Calculated properties

amorphous InGaZnO4 cooled from the melt at 3 K/ps, O atom (bonded to 3 Ga; 3.97 Å from the defect) at interstitial H (charge -1; as a hydroxyl; nearest metals Ga at 2.4 Å, In at 2.4 Å, Zn at 2.4 Å, In at 2.7 Å and Ga at 3.4 Å) by LAK on r²SCAN geometries (remark: such values missed their lab check; a learned potential made the glass; metals trap two of the electrons, and in HSE06 such forms are almost never as stable as charge +1; includes a lasting rearrangement of the glass) -> quadrupole coupling C_Q of ¹⁷O 4.30 MHz
amorphous In-Ga-Zn oxide (In:Ga:Zn = 1:4:1), O atom (bonded to 1 In and 2 Ga; 3.35 Å from the defect) at interstitial H (charge -1; as a hydroxyl; nearest metals Ga at 2.6 Å, In at 2.7 Å, In at 2.8 Å, In at 2.9 Å and Zn at 2.9 Å) by r2SCAN meta-GGA (remark: such values missed their lab check; a learned potential made the glass; metals trap two of the electrons, and in HSE06 such forms are almost never as stable as charge +1; includes a lasting rearrangement of the glass) -> quadrupole coupling C_Q of ¹⁷O 4.80 MHz, field-gradient asymmetry η 0.36
amorphous phase of In-Ga-Zn-O with 5:1:3 cation stoichiometry, O atom (bonded to 3 In and 1 Zn; 2.77 Å from the defect) at an O vacancy holding one H (charge +1; as H on metal; the missing O was bonded to 3 In and 1 Zn; nearest metals In at 2.0 Å, In at 2.2 Å, Zn at 2.2 Å, In at 2.7 Å and In at 3.5 Å) by HSE06 on r²SCAN geometries (remark: such values missed their lab check; a learned potential made the glass) -> quadrupole coupling C_Q of ¹⁷O -3.01 MHz
amorphous phase of In-Ga-Zn-O with 4:2:3 cation stoichiometry, O atom (bonded to 2 In, 1 Ga and 1 Zn; 2.71 Å from the defect) at interstitial H (charge -1; as H on metal; nearest metals In at 2.0 Å, In at 2.0 Å, In at 2.3 Å, Zn at 3.0 Å and Zn at 3.0 Å) by r2SCAN meta-GGA (remark: such values missed their lab check; a learned potential made the glass; usually not the lowest form at this charge; includes a lasting rearrangement of the glass) -> quadrupole coupling C_Q of ¹⁷O 3.73 MHz, field-gradient asymmetry η 0.29
amorphous phase of In-Ga-Zn-O with 2:1:2 cation stoichiometry, O atom (bonded to 2 In, 1 Ga and 1 Zn at 1.93 to 2.14 Å), non-defective cell, melt-quench realization 1 by r2SCAN meta-GGA (remark: such values missed their lab check; a learned potential made the glass) -> quadrupole coupling C_Q of ¹⁷O -1.79 MHz, field-gradient asymmetry η 0.44
amorphous phase of In-Ga-Zn-O with 4:1:1 cation stoichiometry, O atom (bonded to 2 In and 2 Ga; 3.40 Å from the defect) at interstitial H (charge +1; as a hydroxyl; nearest metals In at 2.7 Å, Ga at 2.7 Å, In at 2.7 Å, In at 2.8 Å and In at 2.9 Å) by HSE06 on r²SCAN geometries (remark: such values missed their lab check; a learned potential made the glass) -> quadrupole coupling C_Q of ¹⁷O 2.96 MHz
amorphous phase of In-Ga-Zn-O with 1:3:2 cation stoichiometry, O atom (bonded to 2 Ga and 2 Zn; 3.79 Å from the defect) at an O vacancy holding one H (charge -1; as H on metal; the missing O was bonded to 3 Ga; nearest metals Ga at 1.4 Å, In at 2.1 Å, Zn at 2.4 Å, Ga at 3.3 Å and Ga at 3.4 Å) by r2SCAN meta-GGA (remark: such values missed their lab check; a learned potential made the glass; metals trap two of the electrons, and in HSE06 such forms are almost never as stable as charge +1) -> quadrupole coupling C_Q of ¹⁷O -2.36 MHz, field-gradient asymmetry η 0.58
amorphous In-Ga-Zn oxide (In:Ga:Zn = 10:1:1), O atom (bonded to 4 In; 2.55 Å from the defect) at an O vacancy holding two H (charge 0; as two H on metals; the missing O was bonded to 2 In, 1 Ga and 1 Zn; nearest metals Ga at 2.2 Å, Zn at 2.2 Å, In at 2.2 Å, In at 2.3 Å and In at 3.6 Å) by r2SCAN meta-GGA (remark: such values missed their lab check; a learned potential made the glass) -> quadrupole coupling C_Q of ¹⁷O 2.07 MHz, field-gradient asymmetry η 0.20
amorphous Ga-Zn oxide (Ga:Zn = 1:1), O atom (bonded to 4 Zn at 1.90 to 2.01 Å), defect-free, quenched sample 1 by r2SCAN meta-GGA (remark: such values missed their lab check; a learned potential made the glass) -> quadrupole coupling C_Q of ¹⁷O -1.43 MHz, field-gradient asymmetry η 0.86
non-crystalline In-Ga oxide of metal composition In:Ga = 3:1, O atom (bonded to 1 In and 2 Ga; 3.27 Å from the defect) at an O vacancy (charge +2; the missing O was bonded to 3 In and 1 Ga; nearest metals In at 2.4 Å, In at 2.4 Å, In at 2.7 Å, Ga at 3.0 Å and Ga at 3.5 Å) by LAK on r²SCAN geometries (remark: such values missed their lab check; a learned potential made the glass; includes a lasting rearrangement of the glass) -> quadrupole coupling C_Q of ¹⁷O 5.57 MHz
non-crystalline In-Zn oxide of metal composition In:Zn = 1:3, O atom (of a hydroxyl; neighbours Zn at 1.94 Å (which has 4 O), Zn at 1.97 Å (4 O), Zn at 2.09 Å (4 O); H at 1.015 Å; 1.02 Å from the defect) at interstitial H (charge +1; as a hydroxyl; nearest metals Zn at 2.4 Å, Zn at 2.5 Å, Zn at 2.5 Å, Zn at 2.5 Å and In at 2.6 Å) by HSE06 on r²SCAN geometries (remark: such values missed their lab check; a learned potential made the glass) -> quadrupole coupling C_Q of ¹⁷O -3.82 MHz, field-gradient asymmetry η 0.53
amorphous In-Ga-Zn oxide (In:Ga:Zn = 3:1:1), O atom (bonded to 2 In and 2 Ga at 1.93 to 2.30 Å), defect-free, quenched sample 3 by HSE06 on r²SCAN geometries (remark: such values missed their lab check; a learned potential made the glass) -> quadrupole coupling C_Q of ¹⁷O -2.15 MHz